Simulation summary

With DFT-r2SCAN, we obtain for In2BAs2Sb [Imm2, no. 44] a volume per atom of 24.6 Å3/atom.